Computed values

Crystal; Space group; Method; Result
Ga4AsSb3; Pmm2; PET-OMat-S (machine-learned potential); volume per atom 28.4 Å^3/atom
SrBaCu2As2; P-3m1; PBEsol; "ρ 6.075 g cm⁻³; average nearest-neighbour interatomic distance 2.729 Å; lattice constant a 4.242 Å; lattice constant c 8.804 Å; mean bond length between the Ba site and its 12 nearest neighbours 3.362 Å"